Formula  Method  Remark  Result
rhenium(0001) deposited on W-terminated tungsten carbide-structured tungsten carbide (0001)  r2SCAN+rVV10  -  interfacial cleavage energy 5.76 J m⁻²; work of adhesion (limited to the metal's work of cohesion) 5.76 J m⁻²; Young's contact angle 37 deg; equilibrium interface separation d_eq 2.31 Å
In0.25Al0.75As0.4375P0.5625/AlGaAs (Al content 87.5%) heterostructure on GaAs(001)  HSE06 with spin–orbit coupling  -  conduction band offset of Al0.875Ga0.125As with respect to In0.25Al0.75As0.4375P0.5625 0.105 eV; valence band offset of In0.25Al0.75As0.4375P0.5625 with respect to Al0.875Ga0.125As -0.157 eV; computed energy gap of In0.25Al0.75As0.4375P0.5625 2.017 eV; computed energy gap of Al0.875Ga0.125As 1.965 eV
Pb3Co/a-Al2O3 gate stack  r2SCAN with HSE06 band edges  a learned potential made the glass; doubtful  p-type Schottky barrier height 4.272 eV
P-4m2 Si3Ge(112) [diamond structure (110)] on P-4m2 InGaSb2(100) [zincblende (110)]  r2SCAN+rVV10  -  work of separation (WoS) 1.50 J m⁻²; shortest nearest-neighbor distance across the interface 2.38 Å; dipole-induced potential shift at the interface 0.49 eV
a-Hf0.9Ca0.1O1.9/4H-SiC heterojunction  dielectric-dependent PBE0  a learned potential made the glass  computed band-gap energy of the gate insulator 6.236 eV
boron arsenide (110) with an indium antimonide (110) overlayer  r2SCAN+rVV10 with HSE06 band edges  -  valence band offset of InSb with respect to BAs 0.08 eV; conduction band offset of InSb with respect to BAs -1.59 eV
film of iron(110) on copper zinc silicon sulfide (010)  r2SCAN+rVV10  -  shortest nearest-neighbor distance across the interface 2.27 Å; dipole-induced potential shift at the interface 0.08 eV
Nb3Se4/silicon(111) Schottky contact  r2SCAN with HSE06 band edges  this method failed its lab check  n-type Schottky barrier height 0.42 eV; p-type Schottky barrier height 0.69 eV
I-42d MgGeP2(100) on I41/amd TiO2(112)  r2SCAN+rVV10  -  work of separation (WoS) 0.96 J m⁻²; shortest nearest-neighbor distance across the interface 1.95 Å; dipole-induced potential shift at the interface -0.21 eV
LaZn/6H-SiC(0001) Schottky contact  r2SCAN with HSE06 band edges  this method failed its lab check  n-type Schottky barrier height 0.94 eV; p-type Schottky barrier height 1.97 eV
crystalline W3TiN4 on amorphous ZrO2 with 2 O/nm² between them  r2SCAN  a learned potential made the glass; this method failed its lab check  EWF 4.025 eV
P-3m1 PtSe2(0001) on P63/mmc Ru(0001)  r2SCAN+rVV10  -  work of separation (WoS) 1.88 J m⁻²; shortest nearest-neighbor distance across the interface 2.44 Å; contact potential difference Φ(PtSe2) − Φ(Ru) -0.20 eV